First-principles data

A Ga atom (bonded to 4 O; 2.39 Å from the defect) at interstitial H (charge -1; as a hydroxyl; nearest metals Zn at 2.3 Å, Ga at 2.4 Å, Zn at 2.6 Å, Ga at 2.7 Å and Zn at 2.7 Å) in am-InGaZnO4 was studied in r2SCAN meta-GGA (remark: such values missed their lab check; a learned potential made the glass; the structure isn't a minimum in HSE06; it may ionize in a larger cell; metals trap two of the electrons, and in HSE06 such forms are almost never as stable as charge +1; includes a lasting rearrangement of the glass), where its ⁷¹Ga quadrupolar coupling constant C_Q equals 25.7 MHz and its electric field gradient asymmetry parameter equals 0.74.